Computed values

* orthorhombic CN in Pnnm, -3% biaxial strain parallel to (010): HSE06 theoretical direct gap Eg,dir 6.515 eV, strain energy per atom 38.69 meV/atom, mean in-plane normal stress in the tension-positive convention -35.39 GPa
* tetragonal AgIn3Ga2S4Se4 in P-4: PET-OMat-S (machine-learned potential) formation enthalpy -0.53 eV per atom
* monoclinic Sc2SeTe in C2/m: r2SCAN+D3(BJ) V/N 22.4 Å³/atom
* scheelite-type BaWO4 in I41/a: HSE06+BSE ground-state direct-exciton binding energy 2.046 eV, excitation energy of the lowest-lying bright excitonic state 4.152 eV, real part of the complex refractive index at 589 nm with excitonic effects 1.963 [observed: refractive index = 1.84 (tetragonal, at 1064 nm)]
* monoclinic NaLiRb2S2 in C2: B1WC theoretical bandgap 2.92 eV
* monoclinic Ba3SrCa2F6 in C2/m: AM05 (remark: doubtful: it includes the strain energy of another functional's geometry) formation enthalpy -2.84 eV per atom
* KAgF6 in R-3m: HSE06 theoretical bandgap 3.41 eV
* cubic TaPt3 in Pm-3m: PBEsol C44 79.74 GPa, direction-averaged Drude plasma frequency 4.371 eV, ρ0λ averaged over transport directions 8.178 10⁻¹⁶ Ω m², isotropic Poisson ratio (VRH) 0.371, longitudinal wave speed cL in a polycrystal 4.397 km/s, transverse acoustic velocity vT in polycrystalline form 1.988 km/s
* cubic ZrAgSn in F-43m: HSE06 V/N 22.6 Å³/atom
* trigonal Zr2Sn2PtS10 in P-3m1: PET-OMat-S+D3(BJ) (machine-learned potential) (remark: without LO-TO splitting) highest-frequency Γ mode without LO–TO splitting 364 1/cm
* monoclinic Zr2VCN in C2: MACE-MPA-0 (machine-learned potential) bulk modulus 188 GPa
* MnPt in Pmma: LDA DOS near EF (about ±0.4 eV) 0.673 states/eV per atom, maximum local spin moment 3.396 Bohr magnetons [observed: MnPt (P4/mmm): ordered moment = 4.3 μB (for Mn, neutron diffraction)]